HSE06 on r²SCAN geometries run on InGaZnO4 (R3m) with Y on 11.1% of the Zn sites (1.4×10²¹ cm⁻³), crystal with Ga and Zn in separate layers, periodic array of neutral dopants, at the undoped r2SCAN lattice, no spin-orbit coupling (remark: not checked against measurements) finished: Fermi level above the conduction band edge (undoped host with as many electrons in jellium) = 1.374 eV
LAK on r²SCAN geometries run on R3m phase of InGaZnO4 with germanium impurities occupying 4% of the indium lattice sites (4.9×10²⁰ per cm³), crystal with separate Ga and Zn layers, neutral dopants in a periodic supercell, undoped r2SCAN lattice parameters, without SOC (remark: not checked against measurements) finished: Fermi level above the conduction band edge (undoped host with as many electrons in jellium) = 0.763 eV